Simulation summary

## HfO2, sheet
GGA-PBEsol results
electron effective mass: 1.42 electron masses

## ordered Ge$_{0.4}$Si$_{0.6}$ (space group C2/m, monoclinic), ε$_{biax}$ = +2% in the (001) plane
r2SCAN meta-GGA results
electron effective mass: 0.26 electron masses

## CsCuO (space group I4/mmm)
r2SCAN meta-GGA results
electron effective mass: 0.39 electron masses

## ordered W$_{0.5}$Mo$_{0.5}$O$_{3}$ (space group P2$_{1}$, monoclinic), +3% [100] uniaxial strain
GGA-PBE results
remark: doubtful
electron effective mass: 0.42 electron masses

## ordered LuGa$_{0.5}$Al$_{0.5}$O$_{3}$ (space group R3, rhombohedral)
GGA-PBE results
electron effective mass: 0.38 electron masses

## vacancy-ordered double perovskite cesium chloroplatinate, ε$_{biax}$ = -0.75% in the (001) plane
WC results
electron effective mass: 0.84 electron masses

## ordered AlTe$_{0.25}$Se$_{0.25}$S$_{0.5}$ (space group P3m1, trigonal)
r²SCAN+D4 results
electron effective mass: 0.50 electron masses

## zincblende gallium nitride
GGA-PBEsol results
electron effective mass: 0.16 electron masses
lab value: electron mass 0.15 m_e (zincblende, band edge)

## ordered AlAs$_{0.5}$Sb$_{0.5}$ (space group Pmn2$_{1}$, orthorhombic)
RPBE results
electron effective mass: 0.36 electron masses

## Sc3InN4 (space group C2/m), -0.5% biaxial strain in the (001) plane
GGA-PBE results
electron effective mass: 0.47 electron masses

## rhombohedral BTO, +2.4% (0001) biaxial strain, out-of-plane dimension fixed
GGA-PBE results
electron effective mass: 2.35 electron masses
lab value: BaTiO3 (P4mm): electron mass 6.5 m_e (n-type)

## chalcopyrite zinc germanium phosphide (space group I$\bar{4}$2d, tetragonal), ε$_{biax}$ = -3% in the (001) plane
r2SCAN meta-GGA results
electron effective mass: 0.33 electron masses